## MgSiB (R3m)
r2SCAN meta-GGA results
ρλ product along the least favorable axis: 16.3 ×10⁻¹⁶ Ω m²

## Sr3Mg7Ge4 (C2/m, no. 12)
r2SCAN meta-GGA results
ρλ product along the least favorable axis: 60.3 ×10⁻¹⁶ Ω m²

## Ni5AsSe2 (I4/mmm)
r2SCAN+rVV10 results
ρλ product along the least favorable axis: 61.0 ×10⁻¹⁶ Ω m²
current spin polarization: 40 %

## Sr2RhInN (P4/mmm, no. 123)
r2SCAN meta-GGA results
ρλ product along the least favorable axis: 15.8 ×10⁻¹⁶ Ω m²

## CuMnTe4 (P2_1/c, no. 14)
r2SCAN+rVV10 results
ρλ product along the least favorable axis: 41.4 ×10⁻¹⁶ Ω m²
current spin polarization: 67 %

## Mg5ZnGa4 (P4/mmm, no. 123)
r2SCAN meta-GGA results
ρλ product along the least favorable axis: 8.38 ×10⁻¹⁶ Ω m²

## Hf6MnCo5 (Cmmm)
r2SCAN meta-GGA results
ρλ product along the least favorable axis: 19.1 ×10⁻¹⁶ Ω m²
current spin polarization: 46 %

## HfPd5Pt6 (P2/m, no. 10)
r2SCAN meta-GGA results
ρλ product along the least favorable axis: 10.3 ×10⁻¹⁶ Ω m²

## Cu3Zn2Ga8 (P2/m, no. 10)
r2SCAN meta-GGA results
ρλ product along the least favorable axis: 13.2 ×10⁻¹⁶ Ω m²

## WNi6Cu (P4/mmm, no. 123)
r2SCAN meta-GGA results
ρλ product along the least favorable axis: 23.8 ×10⁻¹⁶ Ω m²
current spin polarization: -13 %

## La3Cu4Ga4 (Immm, no. 71)
r2SCAN meta-GGA results
ρλ product along the least favorable axis: 26.2 ×10⁻¹⁶ Ω m²

## Mg3Ir5Si2 (P4/mbm, no. 127)
r2SCAN meta-GGA results
ρλ product along the least favorable axis: 35.7 ×10⁻¹⁶ Ω m²

## Zr6Co2Zn (Immm, no. 71)
r2SCAN meta-GGA results
ρλ product along the least favorable axis: 33.7 ×10⁻¹⁶ Ω m²
current spin polarization: -2 %

## WCrAl (P3m1, no. 156)
r2SCAN meta-GGA results
ρλ product along the least favorable axis: 140 ×10⁻¹⁶ Ω m²

## Y2RhZn6 (P-3m1, no. 164)
r2SCAN meta-GGA results
ρλ product along the least favorable axis: 16.2 ×10⁻¹⁶ Ω m²

## Hf4C2BiP (P-6m2, no. 187)
r2SCAN meta-GGA results
ρλ product along the least favorable axis: 70.2 ×10⁻¹⁶ Ω m²

## Ti5PdPt4 (P4/mmm)
r2SCAN meta-GGA results
ρλ product along the least favorable axis: 10.8 ×10⁻¹⁶ Ω m²

## SrMg5Au3 (Cmcm, no. 63)
r2SCAN meta-GGA results
ρλ product along the least favorable axis: 27.3 ×10⁻¹⁶ Ω m²

## SrLaMg2Ni (P4/mmm, no. 123)
r2SCAN meta-GGA results
ρλ product along the least favorable axis: 30.4 ×10⁻¹⁶ Ω m²

## YPd3AuB (P6/mmm, no. 191)
r2SCAN meta-GGA results
ρλ product along the least favorable axis: 18.0 ×10⁻¹⁶ Ω m²

## Ba3Ge2Sb2 (Immm, no. 71)
r2SCAN+rVV10 results
ρλ product along the least favorable axis: 63.5 ×10⁻¹⁶ Ω m²

## Sc2Pt2Ga3Sn (Cm)
r2SCAN meta-GGA results
ρλ product along the least favorable axis: 36.9 ×10⁻¹⁶ Ω m²

## Ba2Al2Bi3 (C2/m, no. 12)
r2SCAN+rVV10 results
ρλ product along the least favorable axis: 276 ×10⁻¹⁶ Ω m²

## Sc2ZrNi4Ge2Si2 (Immm)
r2SCAN meta-GGA results
ρλ product along the least favorable axis: 28.5 ×10⁻¹⁶ Ω m²